DFT results

K₂O₅S₂ (P2₁/m, #11), (010) slab, 12.3 Å thick
functional: DFT (r2SCAN)
CBM depth below vacuum: 2.3 eV

Mn2InTaO6 (R3), neutral Ta-on-Mn antisite (6-fold site), 40-atom cell, from the pure elements
functional: DFT-PBEsol
ΔEf: 0.4 eV

LiNa₂PSe₄ (I4̄, #82), (100) slab, 10.7 Å thick
functional: r2SCAN+D3(BJ)
ionization potential (IP): 5.8 eV

AuCu₃Sn₄ (P3̄m1, #164), (101̄0) slab, 7.2 Å thick
functional: DFT-PBEsol
work function Φ: 4.3 eV